{"compound": "amorphous InGaZnO4", "system": "O atom (bonded to 3 In and 1 Zn at 2.00 to 2.20 Å), non-defective cell, melt-quench realization 2", "method": "LAK on r²SCAN geometries", "remark": "such values missed their lab check; a learned potential made the glass", "quadrupole coupling C_Q of ¹⁷O [MHz]": -1.46}